[r2SCAN+rVV10] ordered TiMoS2.5Te1.5 (P3m1), v_S^0 center (site 4 of 5), simulation box of 36 atoms: average outward breathing displacement of the defect's nearest neighbours = 0.272 Å, largest displacement magnitude among host-lattice atoms = 0.408 Å
[PBEsol] VPt3 (Pm-3m): mean density of states in a window of roughly ±0.4 eV centred on EF = 1.012 states/eV per atom, spin polarization around the Fermi energy = 66.96 %, largest local spin magnetic moment μ_spin = 1.443 μ_B; vs lab value: VPt3 (phase not stated): ordered moment 1 μB (for V, 1.7 K, atomically ordered)
[SevenNet-0 (machine-learned potential)] ordered Cs0.5Rb0.5TlI2 (P2/m), In_Tl center (site 1 of 2), 1 in every 8 substituted: substitution energy E_sub = 0.43 eV
[GW (G₀W₀@PBEsol)] ordered Cs0.625Na0.375Te (Cm) (remark: doubtful: the cells may differ in a second way, such as a distortion that only some of them made, so their differences needn't come from the stated change): calculated electronic band gap = 1.80 eV
[BEEF-vdW] CoPdSi (P4/nmm), (100) slab, d_slab = 10.5 Å: calculated electronic band gap = 0.00 eV
[HLE16] hexagonal K₅AuP₂ (P6₃/mmc), rubidium incorporated on the potassium sublattice (next to 7 K and 4 P), site fraction 1/30: calculated largest spacing between adjacent energy levels near the Fermi level = 1.690 eV, calculated energy separation between the highest filled and lowest empty states = 1.690 eV
[PBEsol] BaNi2SnSb (P4/nmm), (100) slab, d_slab = 4.5 Å: mean density of states in a window of roughly ±0.2 eV centred on EF = 0.881 states/eV per atom
[PBEsol] Au4Cu5Zn (C2/m), (010) surface, 3.9 Å film: electron work function = 5.00 eV